Computed values

Na2SrGeCl6 in R3 by GW (G₀W₀@HSE06) -> calculated band gap 6.52 eV
TaSi in Immm by r2SCAN meta-GGA -> calculated band gap 0.00 eV